DFT results

formula & space group & case & functional & remark & anisotropic ¹⁸⁷Re hyperfine constant b (A∥ = a + 2b) [MHz] \\
\hline
4H-SiC & - & Re atom occupying a Si lattice site, 4H polytype, charge +1, spin 1, on the quasi-cubic site of Si, about C3v symmetry, nucleus: Re with 4 C at 1.97 to 1.99 Å, part of the defect and with the most spin & HSE06 & transition-metal guests' couplings missed their lab check; the orbital term is left out, and may be large & 16.7 \\
α-Al2O3 & R-3c & Re atom occupying an Al lattice site, charge +2, spin 1, about C1 symmetry, nucleus: Re with 6 O at 1.88 to 2.00 Å, part of the defect and with the most spin & DD-PBE0 on HSE06 geometries & transition-metal guests' couplings missed their lab check; the orbital term is left out, and may be large & 114 \\